Q: What does DFT (PBEsol) give for a (11-20) slab of KBiSe2 in No. 160 (thickness t = 8.4 Å)?
A: The surface energy per unit area is 0.35 J/m^2.